First-principles data

## Cd2OS in Cmc2_1
r²SCAN results
quadrupole coupling size (S): 5.27 MHz
highest NQR line (S): 2.71 MHz